Hf$_2$ZrTi$_2$N$_5$ in Imm2 (+3% biaxial strain in the (001) plane) was studied in PBEsol, where its unit-cell edge length a equals 3.203 angstrom, its unit-cell parameter b equals 4.548 angstrom, its unit-cell parameter c equals 15.26 angstrom, its ρ$_{calc}$ equals 9.172 g/cc, its mean NN distance equals 2.187 angstrom and its d$_{min}$(Hf–first shell) equals 2.193 angstrom.